| Formula | System | Theory | Remark | Result |
|---|---|---|---|---|
| amorphous SiO2 with 4.1 OH per nm² | band of the rock of CH3 bonded to N (mixed with the antisymmetric deformation of CH3 bonded to N; the highest in wavenumber of 3 such; one mode per cell) at the reacting site before the step O-H* + (O)2Hf(C5H5)(NMe2)* → (O)3Hf(C5H5)* + HNMe2 (earlier: HfCp(NMe2)3 binds at O-H and loses NMe2 as HNMe2, then the grafted group loses NMe2 as HNMe2 to another O-H), 1.5 nm² cell | DFT (PBEsol) | such values missed their lab check in r2SCAN+rVV10; one small patch, and a learned potential made the glass | harmonic wavenumber 1234 cm-1 |
| Ru(0001) (clean) | gain peak (mostly the C-C stretch of CH bonded to two C and Ru) in the infrared difference spectrum (after less before, reacting groups only, field normal to the surface, 20 cm-1 line width) of the step aniline → NHPh* + H* (aniline dissociates at a bond to H), computational cell 1.0 nm² in area | r²SCAN+rVV10 | such values missed their lab check in r2SCAN+rVV10; the product may have lower forms | harmonic wavenumber 1464 cm-1 |
| hydroxylated monoclinic HfO2(-111), with 2.3 terminal OH and 2.3 bridging OH per nm² | band of the O-H stretch of OH bonded to Hf (one mode per cell) at the reacting site before the step O-H* + GaEt3 → O-GaEt2* + C2H6, 1.3 nm² cell | r²SCAN+rVV10 | such values missed their lab check in r2SCAN+rVV10 | harmonic wavenumber 3809 cm-1; anharmonic wavenumber (Morse estimate) 3623 cm-1; harmonic wavenumber with D in place of H 2772 cm-1 |
| clean Si(001)-2×1 | band of the scissor of GeH2 bonded to two Ge (mixed with the scissor of GeH2 bonded to Ge; one mode per cell) at the reacting site after the step Ge2H6(g) → Ge2H5* + H* (at neighbouring atoms of two dimers in one row (bare Si and bare Ge)), 2.4 nm² cell | rev-vdW-DF2 | the product may have lower forms | harmonic wavenumber 811 cm-1 |
| amorphous InGaZnO4 with 6.9 OH/nm² | band of the umbrella of CH3 bonded to C (2 modes per cell) at the reacting site before the step O-AlMe(OiPr)* + H2O → O-Al(OH)(OiPr)* + CH4 (earlier: AlMe2(OiPr) monomer binds at O-H and loses Me as CH4), computational cell 1.2 nm² in area | DFT (PBEsol) | such values missed their lab check in r2SCAN+rVV10; one small patch, and a learned potential made the glass | harmonic wavenumber (intensity-weighted mean) 1334 cm-1 |